DFT results

Task: estimate the DFT (r2SCAN) result for DyFe₄Te₄ (dysprosium iron telluride) (space group Cmmm).
Answer: K_0 58 GPa

Q: What does DFT (r2SCAN) give for Cs₂Sr₂SbAsO₆ (space group P3)?
A: The K_0 is 33 GPa.